DFT results

transition-state theory on HSE06-D3(BJ)//r2SCAN+rVV10 predicts that the reaction AsH2C(CH3)3(g) + Cl* → AsHC(CH3)3* + HCl(g) (exchange with a surface group; the molecule's H atom bonds to the surface group's Cl atom, and the rest of the molecule stays on the surface) at a surface Ga atom at the trench's edge on β2(2×4) GaAs (001) slab with an otherwise bare surface (next to an H-covered As atom, in-plane cell area 2.55 nm²) (remark: not checked against measurements; a higher saddle may lie on the way; a lower path may exist; the barrier may be largely the molecule's release from another site) has a lg(k/s⁻¹), adsorbed state → TS, at 400 °C of -4.3, a lg(k/s⁻¹), adsorbed state → TS, at 550 °C of -1.1 and a lg(k/s⁻¹), adsorbed state → TS, at 700 °C of 1.1.